crystal, system, theory, remark, initial-state Ga 1s binding energy relative to the average for gallium in the defect-free film [eV], "Ga 1s binding energy shift in the initial-state approximation, relative to the same atom without the defect [eV]"
a-InGaZnO4 cooled at a rate of 3 × 10¹² K/s, "Ga atom (neighbours O at 1.80, 1.81 and 1.86 Å; H at 1.67 Å; nearest metal Zn at 3.05 Å; 1.67 Å from the defect) at an O vacancy holding two H (charge +2; as one H on metal and a hydroxyl; the missing O was bonded to 2 In, 1 Ga and 1 Zn; nearest metals Ga at 1.9 Å, Zn at 2.1 Å, In at 2.3 Å, In at 2.5 Å and Zn at 3.3 Å)", r2SCAN, "not checked against measurements; a learned potential made the glass; without the cell's charged background, about 0.2 eV higher per unit of positive charge; with the core hole its sign may differ", 0.69, 0.88